{"formula": "HfZrGe2O8", "sg": "I-4m2", "xc": "DFT (r2SCAN)", "calculated direct gap Eg^dir [eV]": 5.10, "calculated SOC-corrected band gap [eV]": 5.10}
{"formula": "Sr3Ga3N5", "sg": "P-1", "xc": "DFT (r2SCAN)", "calculated direct gap Eg^dir [eV]": 1.89}